- potassium lutetium niobium oxide KLu2NbO6 (space group No. 146): r2SCAN lowest ω_opt(Γ) (< 0 if imaginary) 100.2 1/cm, average high-frequency dielectric constant 3.933, directionally averaged long-wavelength refractive index 1.983, n_e − n_o -0.054
- γ''-NbNi3 (space group No. 139): HSE06 lowest ω_opt(Γ) (< 0 if imaginary) 183.9 1/cm
- Li3WO3F3 (space group R3): PET-OMat-S+D3(BJ) (machine-learned potential) lowest ω_opt(Γ) (< 0 if imaginary) 139.6 1/cm
- Ga3NPSb (space group P3m1): PET-OMat-S (machine-learned potential) lowest ω_opt(Γ) (< 0 if imaginary) 52.74 1/cm
- Fr2NbSeCl5 (space group No. 107): PBEsol lowest ω_opt(Γ) (< 0 if imaginary) 33.48 1/cm, average high-frequency dielectric constant 3.621, directionally averaged long-wavelength refractive index 1.903, n_e − n_o 0.091
- TiNb2Mn3 intermetallic (space group No. 123), +1% uniaxial strain along [100]: r2SCAN lowest ω_opt(Γ) (< 0 if imaginary) 98.02 1/cm
- CaLaNiCu intermetallic (space group No. 38): HSE06 lowest ω_opt(Γ) (< 0 if imaginary) 79.95 1/cm
- Ga2SiS (space group No. 122), -1% uniaxial strain along [100]: r2SCAN+D4 lowest ω_opt(Γ) (< 0 if imaginary) 84.14 1/cm, average high-frequency dielectric constant 10.17, directionally averaged long-wavelength refractive index 3.189